| Compound | Space group | System | Method | Remark | Result |
|---|---|---|---|---|---|
| monoclinic zirconium dioxide | #14 | N_O-N_O, charge +2, spin 1, on the O site with 3 Zr at a mean 2.09 Å and the O site with 3 Zr at a mean 2.09 Å, about C1 symmetry, nucleus: Zr with 6 O at 2.08 to 2.26 Å and 1 N at 2.29 Å, 3.04 Å from the atom with the most spin | DD-PBE0 on HSE06 geometries | the ground state is unsure | quadrupole coupling eQVzz/h of ⁹¹Zr -31.6 MHz; net spin on the atom (in its Voronoi cell) 0.038 electrons |
| zirconium orthosilicate (ZrSiO4) | #141 | Vac_O-Vac_O, charge +1, spin 1/2, about C2v symmetry, nucleus: Zr with 7 O at 2.05 to 2.25 Å, 3.7 Å from the atom with the most spin, mean of 2 alike | hybrid DFT (HSE06) | not checked against measurements | quadrupole coupling eQVzz/h of ⁹¹Zr -50.5 MHz; field-gradient asymmetry η 0.23 |